First-principles data

the gas-phase reaction Ru(CO)4(NH3) → Ru(CO)4 + NH3 | ωB97M-V//PBE0-D3(BJ) (remark: this method missed its lab check) | Gibbs free energy change of the reaction at 500 K and 1 bar: 11 kJ/mol
gas-phase reaction Mo(CO)5(PH3) → Mo(CO)4(PH3) + CO | ωB97M-V//PBE0-D3(BJ) (remark: this method missed its lab check) | Gibbs free energy change of the reaction at 500 K and 1 bar: 77 kJ/mol | Gibbs free energy change of the reaction at 700 K and 1 bar: 44 kJ/mol